First-principles data

| Compound | Space group | Case | Functional | Remark | ²⁷Al nuclear quadrupole coupling constant (NQCC) [MHz] | net unpaired spin inside the atomic Voronoi polyhedron [electrons] |
|---|---|---|---|---|---|---|
| HfZrO4 | Pc | Al on Hf's site next to Y on Zr's site, polar orthorhombic phase, Hf and Zr in alternate (001) planes, charge -1, spin 1/2, about C1 symmetry, nucleus: Al with 6 O at 1.91 to 2.02 Å, part of the defect, 1.93 Å from the atom with the most spin | DD-PBE0 on HSE06 geometries | this charge is never the stable one | 3.19 | -0.008 |